Simulation summary

## orthorhombic Al6As4BiSb (#21)
PBEsol results
average electron effective mass: 0.10 m₀